Crystal, Symmetry, System, Method, Remark, Electron-wind coefficient K = Z*_wind ρ for current along the jump (negative for a push along the electron flow) [μΩ cm]
Zr4Al3, P6/mmm, "jump of one host Al atom into a neighboring Al vacancy, 2.72 Å jump with fractional vector 0.5, 0.5, 0", r2SCAN + a wind-force scattering model, this method missed its lab check; its sign is often wrong in transition metals, 29